Calculated properties

According to r2SCAN, GaGe2Si4As (#160) has a volume of 21.4 Å³/atom.